First-principles data

ordered Sn$_{0.0625}$Ge$_{0.9375}$ [Cm], neutral lithium interstitial defect, 48-atom cell, Sn-rich
functional: DFT-HSE06
remark: doubtful: it includes the strain energy of another functional's geometry
formation enthalpy: 0.26 eV

Br$_{4}$Rb [P1], substitutional sodium impurity at the rubidium site (9-fold site), 1 in 6
functional: r2SCAN+D4
remark: doubtful: it includes the strain energy of another functional's geometry
energy of substitution: 0.92 eV

Cu$_{6}$LaNi$_{6}$ [C2/m], neutral nickel monovacancy (10-fold site), 26-atom cell
functional: DFT-r2SCAN
N(E) within ~0.4 eV of E$_{F}$: 0.770 states/eV per atom

Ca2Mg3Zn [P63/mmc], (10-10) surface, 10.6 Å film
functional: DFT-HSE06
N(E) within ~0.2 eV of E$_{F}$: 0.678 states/eV per atom

ordered TiTa$_{0.5}$Nb$_{1.5}$(010) surface [P-1], 16.0 Å film
functional: DFT-HSE06
remark: doubtful: it includes the strain energy of another functional's geometry
surface formation energy: 2.37 J/m2

CGe$_{3}$Si$_{2}$ [P3m1]
functional: r2SCAN+rVV10
remark: doubtful: it includes the strain energy of another functional's geometry
heat of formation: 0.39 eV per atom

MoTa$_{3}$W$_{2}$ [P4/mmm]
functional: DFT-PBEsol
N(E) within ~0.2 eV of E$_{F}$: 0.709 states/eV per atom
polycrystalline shear modulus in the Voigt-Reuss-Hill approximation: 80.74 GPa
polycrystalline Young's modulus (Hill): 219.4 GPa
elastic modulus C$_{11}$: 388.3 GPa
elastic modulus C$_{12}$: 196.8 GPa
elastic modulus C$_{13}$: 193.0 GPa

BaB6 [Pm-3m], La substituting for Ba, 1 in 4
functional: DFT-r2SCAN
lattice parameter a: 4.234 Å
average distance from the dopant site to its 24 nearest neighbors: 3.111 Å
atomic volume change ΔΩ/Ω$_{0}$: -2.377 %